First-principles data

B2GP-PLYP-D3(BJ)//ωB97X-D3(BJ) gives the gas-phase ion-pair formation e⁻ + HfEt → Hf⁺ + C2H5⁻ + e⁻ (remark: not checked against measurements; an atom's spin-orbit lowering may be too small) a thermochemical reaction threshold ΔE(0 K) of 9.56 eV.
rev-vdW-DF2 gives cyclo[CH2CH2CH2CH2CH2] adsorbed on Si-terminated ZrSi2(021) (axes c < a < b) a longest C-C bond length in the adsorbate of 1.56 Å.
DFT-PBEsol predicts that AlN in the NaCl (B1) structure containing 4.17% boron on the metal sites (stress-free, one quasi-random Al46B2N48 cell) (remark: not checked against measurements) has a lattice parameter a of 4.048 Å.
PBEsol ΔSCF on r2SCAN+rVV10 geometries predicts that an O atom (bonded to Mo, and to 2 Cu of the surface) of intact adsorbed MoO2Cl2 on adsorbate-free Cu (111) facet (coverage 1.14 per nm²) (remark: its lab check passed, but had no case like this; partly dissociated, with a bond stretched by over 18%; at best metastable, as a reacted form is lower) has a BE(O 1s) relative to the Fermi edge with single-line experimental calibration of 530.41 eV.
DFT (r2SCAN) gives an O vacancy (charge +1; the missing O was bonded to 1 In and 2 Zn; nearest metals Zn at 1.7 Å, Zn at 1.9 Å, In at 2.1 Å, Zn at 3.4 Å and Zn at 3.5 Å) in amorphous In-Zn oxide (In:Zn = 1:1) (remark: not checked against measurements; a learned potential made the glass; this form is never the stable one in HSE06) a standard deviation of the full EPR spectrum due to In, Ga and H hyperfine splittings of 31.0 mT, a standard deviation of the full EPR spectrum due to In, Ga and H hyperfine splittings excluding the largest-contributing nucleus of 4.8 mT and a spin-density participation ratio normalised to a cell of about 160 atoms of 0.086.
r2SCAN+rVV10//rev-vdW-DF2 predicts that HF adsorbed on Al-terminated γ-TiAl(110) (remark: the same calculation in rev-vdW-DF2 missed its lab check; some starts fell apart, so it may be short-lived; the slab's lower magnetic state isn't used) has an adsorption energy (negative values indicate binding) of -0.28 eV.
TASK on r2SCAN geometries predicts that rhombohedral InGaZnO$_4$ (R3m) with Nb substituting for 11.1% of the In (1.4×10²¹ dopants per cm³) (crystal with Ga and Zn in separate layers, periodic array of neutral dopants, at the undoped r2SCAN lattice, site symmetry m, no spin-orbit coupling) (remark: not checked against measurements; another form is close in energy, and other methods may prefer it; dopant states pin the Fermi level, so the carrier count is an estimate) has a mean energy of the lowest majority-spin Nb d level in the conduction band (above the valence band edge) of 2.86 eV, a bottom of the lowest majority-spin Nb d level in the conduction band (above the valence band edge) of 2.79 eV, a top of the lowest majority-spin Nb d level in the conduction band (above the valence band edge) of 2.94 eV, a fractional occupation of the lowest-energy majority-spin Nb d level in the CB of 100 % and a share on Nb of the lowest majority-spin Nb d level in the conduction band of 77 %.
B2GP-PLYP-D3(BJ)//ωB97X-D3(BJ) predicts that the gas-phase dissociative ionization e⁻ + MeNO2 → NO2⁺ + CH3 + 2 e⁻ (parent molecule: nitromethane) (remark: this method's mean absolute error is over its lab check's limit) has a thermochemical reaction threshold ΔE(0 K) of 11.94 eV.
DD-r2SCAN gives W on Hf's site in monoclinic HfO2 (space group P21/c) (net spin 2 μB at charge -2 and 1 μB at charge -3, in a metastable form at charge -2) (remark: one charge is never the lowest (negative U); the same atoms are lower as another defect; from an extrapolated curve; such values missed their lab check) a Franck–Condon relaxation energy in charge state -3 after a vertical transition from charge state -2 of 2.99 eV.
ωB97M-V//ωB97X-D3(BJ) gives electron-impact ion-pair formation from gas-phase AsFBr2 giving AsBr2⁺ and F⁻ (remark: not checked against measurements) a thermochemical reaction threshold ΔE(0 K) of 9.49 eV.
DFT (r2SCAN) gives B2 GaRu (remark: not checked against measurements) an electron-phonon mass enhancement parameter λ of 0.491, a λ$_{tr}$ of 0.561 and an ω$_{log}$ of 14.8 meV.
PBE0-D3(BJ)//ωB97X-D3(BJ) predicts that the gas-phase dissociative electron attachment e⁻ + Ru(PhEt)(cod) → Ru(cod)⁻ + PhEt (PhEt: ethylbenzene, cod: 1,5-cyclooctadiene) (remark: not checked against measurements) has a thermochemical reaction threshold ΔE(0 K) of 2.37 eV.
DFT (r2SCAN) predicts that a free-standing 0.65 nm diameter [100] nanowire of Al3Ti (space group I4/mmm) (D022 structure, 8 atoms per repeat, as Al6Ti2) (remark: magnetic here, unlike the bulk, perhaps spuriously) has a Fermi-level DOS per atom of 0.215 states/(eV atom).
DFT-PBEsol gives the band of the bend of GeH bonded to three Si (2 modes per cell) at the reacting site before the step BH3(g) + H* → BH2* + H2(g) (at a surface Ge atom next to Si) on Si(001)-(2×1):H surface (2.4 nm² cell) (remark: not checked against measurements; rough, from few k-points) an in-plane IR intensity per cell (x + y) of 590 km/mol.
DD-PBE0 gives V_O in a-Ga-Zn-O (Ga:Zn = 5:1) (174-atom sample no. 6, Fermi level at the conduction band minimum, against ½O2) (remark: a learned potential made the glass; not checked against measurements) a defect formation energy at the lowest-energy site, q = +2 of 4.72 eV and a defect formation energy at the lowest-energy site, q = 0 of 2.86 eV.
r2SCAN+rVV10 gives SiH2(NEt2)2 adsorbed on Mo(110), with half a layer of O in threefold hollows (2×1) (coverage 0.55 per nm², reacted: split into SiC8H21N2 (on O) and H (on Mo), 1 Si-H bond opened) (remark: not checked against measurements; other products may be lower) a ΔE$_{ads}$, reactive, from the gas phase (exothermic < 0) of -2.46 eV.